Computed values

[HSE06 on r2SCAN geometries] amorphous In-Ga-Zn-O (In:Ga:Zn = 2:1:2), In atom (bonded to 5 O at 2.12 to 2.25 Å), no defects, quench #2 (remark: such values missed their lab check, which had only other elements; a learned potential made the glass): quadrupole coupling C_Q of ¹¹⁵In = -191 MHz
[r²SCAN] α-quartz SiO2 [P3221], point defect Ir_i, lowest-energy configuration for each charge state (remark: the supercell may bias an open shell's anisotropy; not checked against measurements): slope of the formation energy with tensile biaxial strain in the (001) plane (charge +1, Fermi level at the valence band top) = -90 meV/%, slope of the formation energy with tensile strain under uniaxial stress along [100] (charge +1, Fermi level at the valence band top, minimum over orientations) = -48 meV/%, slope of the formation energy with tensile strain under uniaxial stress along [100] (charge +1, Fermi level at the valence band top, maximum over orientations) = -16 meV/%
[HSE06-D3(BJ)//r2SCAN+rVV10] amorphous Al2O3 with 7.2 F per nm², reaction Al(OCH3)2* + F* → Al vacancy + AlF(OCH3)2(g) at a top Al atom (originally bonded to 2 O and 2 F), 1.11 nm² cell (remark: not checked against measurements; one patch of a glass that a learned potential made; the surface is metastable, as it has a lower form): desorption energy of the etch product = 3.66 eV
[r2SCAN+rVV10 + SOC] substitutional defect Cr_W in an unsupported 2H-WSe2 sheet one monolayer thick (remark: such values missed their lab check): transition level above valence band (0/-1) = 1.17 eV, transition level below conduction band (0/-1) = 0.24 eV, transition level relative to the vacuum level (0/-1) = -3.92 eV, transition level above valence band (-1/-2) = 2.10 eV, transition level below conduction band (-1/-2) = -0.69 eV, transition level relative to the vacuum level (-1/-2) = -2.99 eV
[r2SCAN ΔSCF on r2SCAN+rVV10 geometries] amorphous InGaZnO4 with 6.9 OH per nm², surface Ga atom (bonded to 4 O; 4.6 Å below the adsorbate-free surface's top heavy atom) beside the adsorbed product of the step O-H* + O-Mg(C5H5)* → (O)2Mg* + CpH (earlier: MgCp2 binds at O-H and loses Cp as CpH), coverage 0.86 per nm² (remark: its lab check passed, but had no case like this; one small patch, and a learned potential made the glass; the surface is metastable, as it has a lower form; the product may have lower forms): core-level Ga 2p3/2 binding-energy shift (relative to the substrate's own line) = 0.07 eV, initial-state part of the Ga 2p3/2 shift (relative to the substrate's own line) = 0.07 eV, final-state (screening) part of the Ga 2p3/2 shift (relative to the substrate's own line) = 0.00 eV
[PBEsol + Kubo-Greenwood] hexagonal TaSi2 [P6222], randomly located tantalum vacancy defects (V_Ta), 3.2 defects per 100 lattice sites, i.e. 10% of the Ta sublattice, static lattice, directionally averaged (remark: not checked against measurements): residual resistivity = 144 μΩ cm, residual resistivity per defect concentration = 45 μΩ cm per % of sites
[r2SCAN+rVV10] organosilicate glass (SiCOH) with two methyl groups to three Si (modelled as Si27C18O45H54), reaction Si-CH3 + H2S → Si-SH + CH4 of one molecule with one Si-CH3 bond, lowest found in a search over such bonds (remark: this method missed its lab check on reaction energies; the glass is a bond-switching model): reaction energy (from the free gas and the empty glass, with the by-product removed to the gas, negative if favourable) = -0.73 eV
[r²SCAN] tetragonal WSi2 [I4/mmm], C11b structure, uniaxial compression along [001], all other stress components relaxed: lowest phonon frequency (over a small supercell's wavevectors without the translations, negative if imaginary, at 12% compressive strain) = 3.98 THz, lowest phonon frequency (over a small supercell's wavevectors without the translations, negative if imaginary, at 16% compressive strain) = -0.36 THz